| Formula | Case | Functional | Remark | Bader charge of the attacked Si [e] | Bader charge of the leaving N [e] | Bader charge of the molecule's N [e] | Bader charge of the transferred H [e] |
|---|---|---|---|---|---|---|---|
| a-SiCN:H with 39 at.% H (modeled as Si36N22C28H54) | reaction Si-N + NH3 → Si-NH2 + H-N of one molecule with one Si-N bond, at one 1.77 Å bond picked for a low transition state, with the attacked Si bonded to 2 N and 2 C, and the leaving N to 1 H and 2 Si at angles of 116° and 118° to the bond, at the transition state | r²SCAN+rVV10 | the glass is a bond-switching model | 2.90 | -1.79 | -1.46 | 0.51 |